DFT results

Task: estimate the r²SCAN result for VTaCu₆S₈ (No. 115).
Answer: theoretical band gap including spin-orbit coupling 1.27 eV

Q: What does r²SCAN give for Pb2TeO5 (C2/c)?
A: The average on-site force constant of Pb is 103 N/m, the average on-site force constant of Te is 638 N/m and the average on-site force constant of O is 179 N/m.

Task: estimate the r²SCAN result for HfAlCuS₄ (No. 74) (remark: without LO-TO splitting).
Answer: highest phonon wavenumber at q = 0 (without LO–TO splitting) 398 cm-1

Q: What does r2SCAN+rVV10 give for β-TeO2 (Pbca)?
A: The phonon free energy at 50 K is 64 meV atom⁻¹, the phonon free energy at 100 K is 62 meV atom⁻¹, the phonon free energy at 200 K is 50 meV atom⁻¹, the phonon free energy at 298 K is 31 meV atom⁻¹, the phonon free energy at 600 K is -65 meV atom⁻¹ and the phonon free energy at 1000 K is -247 meV atom⁻¹.